{"compound": "CuAuV2O6", "space_group": "R3", "method": "HSE06", "theoretical density [g/cm³]": 6.442, "⟨dNN⟩ [Å]": 1.818, "unit-cell edge length a [Å]": 4.976, "lattice constant c [Å]": 16.53, "mean separation ⟨d⟩ between copper and its 6 closest neighbors [Å]": 2.544, "mean separation ⟨d⟩ between gold and its 6 closest neighbors [Å]": 2.455}